Simulation summary

- LiZn3Zr2 [R-3m, #166]: r²SCAN E_f -0.23 eV/atom
- BrH2Sc [P-6m2, #187]: r²SCAN E_f -1.05 eV/atom
- Al7IrW12O48 [P1]: r²SCAN E_f -2.42 eV/atom
- Ba3BrNbO6Sc [P4/nmm, #129]: r²SCAN+rVV10 E_f -3.21 eV/atom